[GGA-PBE] CdInAlO4 in R3m, under 15 GPa: calculated direct gap Eg,dir = 1.261 eV
[GGA-PBE] CdSTe4 in Pmn21: volume per atom = 33.9 Å³/atom